Computed values

crystal, system, theory, remark, conversion-step reaction energy (negative = exothermic) [eV]
pristine β-Ga2O3(010), "reaction Ga* + AlCl3(g) → [1 Al in Ga's place]* + GaCl3(g) at a top Ga atom (originally bonded to 3 O), 1.37 nm² supercell", RPBE//r2SCAN+rVV10, "not checked against measurements; the surface is metastable, as it has a lower form", -1.35
bare anatase TiO2(101), "reaction Ti* + TaCl5(g) → [1 Ta in Ti's place, with 1 Cl adsorbed]* + TiCl4(g) at a top Ti atom (originally bonded to 5 O), 1.55 nm² cell", ωB97M-V//r2SCAN+rVV10, not checked against measurements, -1.20
"Y2O3 (bixbyite), (111) surface, no adsorbates", "reaction Y* + Al(CH3)3(g) → [1 Al in Y's place]* + Y(CH3)3(g) at a top Y atom (originally bonded to 5 O), 1.94 nm² supercell", ωB97M-V//r2SCAN+rVV10, not checked against measurements, 3.57
uncovered (110) surface of SnO2 in the rutile structure, "reaction Sn* + TiCl4(g) → [1 Ti in Sn's place]* + SnCl4(g) at a top Sn atom (originally bonded to 5 O), 1.29 nm² supercell", HSE06-D3(BJ)//r2SCAN+rVV10, not checked against measurements; sensitive to the slab's thickness, -0.80
clean amorphous HfO2 surface, "reaction Hf* + MoF6(g) → [1 Mo in Hf's place, with 2 F adsorbed]* + HfF4(g) at a top Hf atom (originally bonded to 5 O), 1.19 nm² supercell", r2SCAN+rVV10, not checked against measurements; one patch of a glass that a learned potential made, -3.50
pristine hexagonal La2O3(0001), "reaction La* + B(CH3)3(g) → [1 B in La's place]* + La(CH3)3(g) at a top La atom (originally bonded to 6 O), 1.20 nm² supercell", ωB97M-V//r2SCAN+rVV10, not checked against measurements, 5.89
bare wurtzite ZnO(10-10), "reaction Zn* + Al(C2H5)3(g) → [1 Al in Zn's place, with 1 C2H5 adsorbed]* + Zn(C2H5)2(g) at a top Zn atom (originally bonded to 3 O), 1.34 nm² cell", rev-vdW-DF2//r2SCAN+rVV10, not checked against measurements, -2.82
clean amorphous Al2O3 surface, "reaction Al* + BCl3(g) → [1 B in Al's place]* + AlCl3(g) at a top Al atom (originally bonded to 3 O), 1.11 nm² supercell", ωB97M-V//r2SCAN+rVV10, not checked against measurements; one patch of a glass that a learned potential made, -1.46
bare bixbyite Sc2O3(111), "reaction Sc* + Al(CH3)3(g) → [1 Al in Sc's place]* + Sc(CH3)3(g) at a top Sc atom (originally bonded to 5 O), 1.67 nm² cell", ωB97M-V//r2SCAN+rVV10, not checked against measurements, 3.00
NiO(100) at zero adsorbate coverage, "reaction Ni* + HfCl4(g) → [1 Hf in Ni's place, with 2 Cl adsorbed]* + NiCl2(g) at a top Ni atom (originally bonded to 5 O), 1.38 nm² supercell", rev-vdW-DF2//r2SCAN+rVV10, not checked against measurements, -1.57
"In2O3 (bixbyite), (111) surface, no adsorbates", "reaction In* + BCl3(g) → [1 B in In's place]* + InCl3(g) at a top In atom (originally bonded to 5 O), 1.78 nm² supercell", r2SCAN+rVV10, not checked against measurements, 0.10
MgO(100) at zero adsorbate coverage, "reaction Mg* + SnCl4(g) → [1 Sn in Mg's place, with 2 Cl adsorbed]* + MgCl2(g) at a top Mg atom (originally bonded to 5 O), 1.41 nm² supercell", HSE06-D3(BJ)//r2SCAN+rVV10, not checked against measurements, -0.06